Calculated properties

## monoclinic Cu3ScIn2O6 in C2/m
MACE-MPA-0 (machine-learned potential) results
compression modulus: 120 GPa

## tetragonal La2Pt2Au in P4/mbm
PBEsol results
compression modulus: 100 GPa

## cubic Ni4SnGeS8 in F-43m
LDA results
compression modulus: 105 GPa

## hexagonal YZrCu2Ga2 in P-6m2
PBEsol results
compression modulus: 105 GPa

## rhombohedral BaPt3 in R-3m
PBEsol results
compression modulus: 87 GPa

## tetragonal PtAl2In2Ga in P-4m2
MACE-MPA-0 (machine-learned potential) results
compression modulus: 69 GPa

## rhombohedral ordered Hf0.75Ti0.25S2 in R-3m
rVV10 results
compression modulus: 39 GPa

## monoclinic TaNbCr2Mo8 in C2/m
PBEsol results
compression modulus: 259 GPa

## K2TaNbO6 in Fm-3m
SevenNet-l3i5 (machine-learned potential) results
compression modulus: 179 GPa

## triclinic In2Ga7BN10 in P1
PET-OMat-S (machine-learned potential) results
compression modulus: 164 GPa

## tetragonal K2CdSiTe4 in I-42m
PET-OMAD-S (machine-learned potential) results
compression modulus: 19 GPa

## B2 PdAl in Pm-3m
PBEsol results
compression modulus: 172 GPa